Simulation summary

formula  symmetry  case  method  remark  VBM depth below vacuum [eV]  experiment
Ca3SeF4  R-3m  (10-14) surface  r²SCAN  -  4.55  -
(001) monoclinic thallium gallium selenide surface  C2/c, No. 15  -  r²SCAN  -  5.62  -
BiInSe2  R-3m  (0001) surface  r2SCAN+rVV10  -  4.52  -
Ag3Sn2Ge3P6  I-43m  (110) surface  r²SCAN  -  5.10  -
NaAl22As13Te14  F-43m  (110) surface  r²SCAN  -  4.93  -
(010) Er6CoBr10 surface  P-1, No. 2  -  r2SCAN+rVV10  4f levels left out  4.07  -
(011) aluminium orthovanadate surface  Cmcm, No. 63  -  r²SCAN  -  8.19  -
NaTcO(AsO4)  Pnma, No. 62  (011)-oriented surface  r²SCAN  -  4.22  -
(10-12) Ge3Te2Se surface  P-3m1, No. 164  -  r2SCAN+rVV10  -  4.39  -
(111) dicesium telluride surface  Fm-3m, No. 225  -  r2SCAN+rVV10  -  3.14  Cs2Te (Pnma): ionisation energy = 3.5 eV (photoemission threshold)
mackinawite (iron monosulfide)  -  (001)-oriented surface  r²SCAN  -  5.22  -
(0001) Cs3Ag3Bi2 surface  R-3m, No. 166  -  r²SCAN  -  2.64  -
(101) LiTaNb2N4 surface  Pbcn, No. 60  -  r²SCAN  -  4.03  -
(111) Cs2InSbCl6 surface  Fm-3m, No. 225  -  r²SCAN  -  4.69  -
(101) Rb2TlBi2F10 surface  Pmmm, No. 47  -  r²SCAN  -  6.95  -
(010) Ba5Ti2Tc2O13 surface  Cmcm, No. 63  -  r²SCAN  -  1.82  -
LiSi2N3  Cc  (010) surface  r²SCAN  -  5.37  -
(10-1) Na2Se2O7 surface  C2/c, No. 15  -  r²SCAN  -  7.71  -
HgReCl6  P3112  (0001) surface  r2SCAN+rVV10  -  6.94  -
MgNiO2  R-3m  (10-14) surface  r2SCAN+U  -  4.98  -
(001) Li4MoO5 surface  P-1, No. 2  -  r²SCAN  -  5.87  -
SbBr  P21/m  (10-1) surface  r2SCAN+rVV10  -  5.93  -
(110) half-Heusler LiMnAs surface  -  -  r2SCAN+rVV10  -  4.54  -
(001) Ca5P3 surface  Pnma, No. 62  -  r2SCAN+rVV10  -  2.54  -